DFT results

Task: estimate the DSH result for a Cu-for-Be substitution (CuBe) in orthorhombic BeZn2S3 (beryllium zinc sulfide) [Imm2] (1 in 5).
Answer: computed gap between the highest occupied and lowest unoccupied levels 3.583 eV, total spin magnetic moment of the cell 1 μ_B and maximum site-projected spin moment 0.842 μ_B

Task: estimate the DFT (PBEsol) result for a Pb-for-Ge substitution (PbGe) (next to 6 Te) in monoclinic Sn2Ge4SeTe5 [Pm] (1 in 8).
Answer: computed gap between the highest occupied and lowest unoccupied levels 0.000 eV

Task: estimate the HISS result for N substituting for O (site 3 of 3) in LaLuSc2O6 [Imm2] (1 in 18).
Answer: computed gap between the highest occupied and lowest unoccupied levels 3.100 eV, total spin magnetic moment of the cell 1 μ_B and maximum site-projected spin moment 0.750 μ_B

Q: What does PBE0 give for a Bi-for-Te substitution (BiTe) (site 6 of 6) in orthorhombic MgCdTe2 (magnesium cadmium telluride) [Pmm2] (8.33% Bi)?
A: The computed gap between the highest occupied and lowest unoccupied levels is 0.000 eV.

Q: What does HSE06 hybrid DFT give for a Ga-for-Zn substitution (GaZn) (site 4 of 4) in rhombohedral Cd3Zn4Te7 (cadmium zinc telluride) [R3m] (8.33% Ga)?
A: The computed gap between the highest occupied and lowest unoccupied levels is 0.000 eV.

Q: What does r²SCAN+D3(BJ) give for a neutral Sn-on-Si antisite (SnSi) (site 1 of 3) in trigonal Sn4Si3Ge5 [P3m1] (36-atom cell)?
A: The computed gap between the highest occupied and lowest unoccupied levels is 0.000 eV.

Q: What does SCAN0 give for monoclinic CuHgF5 (copper mercury fluoride) [C2/m]?
A: The computed gap between the highest occupied and lowest unoccupied levels is 3.520 eV and the maximum site-projected spin moment is 1.316 μ_B.

Task: estimate the HSE06 hybrid DFT result for Si substituting for Al (site 2 of 2) in InGaAlSb3 [P3m1] (12.5% Si).
Answer: computed gap between the highest occupied and lowest unoccupied levels 0.000 eV and computed largest eigenvalue gap in the neighborhood of the Fermi level 0.261 eV

Task: estimate the DD-RSH-CAM result for tetragonal Cu2HgI4 (copper(I) tetraiodomercurate(II)) [P-42m].
Answer: computed gap between the highest occupied and lowest unoccupied levels 2.054 eV

Q: What does HSE06 hybrid DFT give for a neutral Se interstitial in Sn4PtSe10 [P-3m1] (45-atom cell) (remark: doubtful: the cells may differ in a second way, such as a distortion that only some of them made, so their differences needn't come from the stated change)?
A: The computed gap between the highest occupied and lowest unoccupied levels is 0.000 eV.

Task: estimate the HSE06 hybrid DFT result for a Pb-for-Ga substitution (PbGa) in orthorhombic InGaZnO4 (IGZO) [Cmcm] (1 in 4).
Answer: computed gap between the highest occupied and lowest unoccupied levels 0.000 eV

Task: estimate the DFT-LDA result for orthorhombic In2AlGa13Sb16 (indium aluminum gallium antimonide) [Amm2].
Answer: computed gap between the highest occupied and lowest unoccupied levels 0.000 eV

Q: What does DFT-LDA give for a neutral As vacancy defect (VAs) (site 2 of 5) in monoclinic Ga6As5Sb [Pm] (48-atom cell)?
A: The computed gap between the highest occupied and lowest unoccupied levels is 0.000 eV.

Q: What does r2SCAN meta-GGA give for Sn substituting for Ga in Na3GaI4 [I4/mmm] (1 in 4)?
A: The computed gap between the highest occupied and lowest unoccupied levels is 0.000 eV.

Q: What does HSE06 hybrid DFT give for a neutral Si vacancy defect (VSi) in tetragonal GeSi4 [I41/a] (40-atom cell)?
A: The computed gap between the highest occupied and lowest unoccupied levels is 0.000 eV.

Q: What does HSE06 hybrid DFT give for a C-for-N substitution (CN) (site 2 of 2) in tetragonal Ga4N3P [I-42m] (16.7% C)?
A: The computed gap between the highest occupied and lowest unoccupied levels is 0.000 eV.

Q: What does r2SCAN meta-GGA give for a neutral Sb-on-Al antisite (SbAl) (next to 1 As and 3 Sb) in rhombohedral InAl3As2Sb2 [R3m] (32-atom cell)?
A: The computed gap between the highest occupied and lowest unoccupied levels is 0.000 eV.

Task: estimate the DFT-LDA result for trigonal In7GaSe8 (indium gallium selenide) [P3m1].
Answer: computed gap between the highest occupied and lowest unoccupied levels 0.145 eV

Q: What does DFT (PBEsol) give for In5AlAs4Sb2 [P3m1]?
A: The computed gap between the highest occupied and lowest unoccupied levels is 0.000 eV.

Q: What does r²SCAN+rVV10 give for rhombohedral Co8Ge3Si5 [R3]?
A: The computed gap between the highest occupied and lowest unoccupied levels is 0.000 eV.

Q: What does DFT-LDA give for tetragonal In4Ga3Sb7 (indium gallium antimonide) [I-4m2]?
A: The computed gap between the highest occupied and lowest unoccupied levels is 0.000 eV.

Q: What does vdW-DF-cx give for a P-for-S substitution (PS) (site 2 of 4) in trigonal SnPtS4 (tin platinum sulfide) [P3m1] (1 in 16) (remark: doubtful: the moment doesn't fit the electron count, so bands are partly filled on this k-mesh)?
A: The computed gap between the highest occupied and lowest unoccupied levels is 0.000 eV.

Task: estimate the r2SCAN meta-GGA result for monoclinic Ca4Y7PbO16 (calcium yttrium lead oxide) [Cm] (close pair).
Answer: computed gap between the highest occupied and lowest unoccupied levels 1.815 eV

Task: estimate the DD-RSH-CAM result for Y substituting for Ca in SrCaPI [R3m] (1 in 7).
Answer: computed gap between the highest occupied and lowest unoccupied levels 0.000 eV